Calculations on RaRhAl₄ (No. 125) with DFT-r2SCAN yield a net magnetic moment of 0.00 μB per atom. Calculations on Hg₈Ir₈O₂₇ (No. 115) with DFT-r2SCAN yield a net magnetic moment of 0.00 μB per atom. Calculations on MgCdPtO4 (P1) with HSEsol yield a net magnetic moment of 0.00 μB per atom. With DFT-r2SCAN, we obtain for LuPtSn (No. 216) a net magnetic moment of 0.00 μB per atom. Calculations on NaTi₁₂B₆O₆N₆ (No. 189) with DFT-r2SCAN yield a net magnetic moment of 0.00 μB per atom. Calculations on K3TlNbO3F3 (R3c) with r2SCAN+rVV10 yield a net magnetic moment of 0.00 μB per atom. Calculations on CsCaYTe₃ (No. 11) with r2SCAN+rVV10 yield a net magnetic moment of 0.00 μB per atom. With DFT-r2SCAN, we obtain for ordered Ba₀.₅Sr₀.₅PtO₃ (No. 157) a net magnetic moment of 0.00 μB per atom. Calculations on alpha-vanadium oxysulfate with DFT-r2SCAN (remark: the magnetic order is undecided) yield a net magnetic moment of 0.14 μB per atom. With DFT-r2SCAN, we obtain for M-neodymium tantalate (remark: 4f moments left out) a net magnetic moment of 0.00 μB per atom. Calculations on Rb₂ClF·2H₂O (No. 25) with r2SCAN+rVV10 yield a net magnetic moment of 0.00 μB per atom. With DFT-r2SCAN, we obtain for Na₂CrO₃ (No. 9) (remark: the magnetic order is undecided) a net magnetic moment of 0.33 μB per atom.